Simulation summary

Formula & Space group & Functional & Remark & Alloy formation enthalpy from the I-4m2 parent compounds Ge2CO2 and Si2CO2 [meV/atom] \\
\hline
SiGe3C2O4 & #5 & rSCAN & doubtful: it includes the strain energy of another functional's geometry & -2.380 \\